Computed values

According to r²SCAN+U, Rb2MnU3O11 [R-3c] has a site moments (Mn) of 4.28 μB and a site moments (U) of 0.05 μB.
At the DFT-r2SCAN level, ScTiAs2 [R-3m] shows a site moments (Ti) of 0.36 μB.
According to r²SCAN+rVV10, PbEuI4 [C2/m] has a site moments (Eu) of 6.93 μB.
According to DFT-r2SCAN, FeRh9Zn2 [P4/mmm] has a site moments (Fe) of 3.36 μB.
At the r²SCAN+rVV10 level, CaEuBr4 [P2/m] shows a site moments (Eu) of 6.89 μB.
At the DFT-r2SCAN level, Y6ReO12 [R-3] shows a site moments (Re) of 0.46 μB.
At the r²SCAN+U level, Ni₄Pd₂O₉ [P-3c1] shows a site moments (Pd) of 0.03 μB.
According to DFT-r2SCAN, Fe₄RhPt [F-43m] has a site moments (Fe) of 2.90 μB, a site moments (Rh) of 0.76 μB and a site moments (Pt) of 0.38 μB.
At the r²SCAN+U level, Li₄Mn₃Cr(PO₄)₄ [Pm] shows a site moments (Cr) of -3.16 μB.
At the DFT-r2SCAN level, LaAl₁₂O₁₉ [P6₃mc] shows a site moments (La) of 0.33 μB.
According to DFT-r2SCAN, FeRh₄CuAl₂ [P4/mmm] has a site moments (Fe) of 3.44 μB and a site moments (Rh) of 0.40 μB.
At the r²SCAN+U level, Cu₂Cr₂O₇ (copper(I) dichromate) [C2/c] shows a site moments (Cu) of 0.61 μB and a site moments (Cr) of -0.69 μB.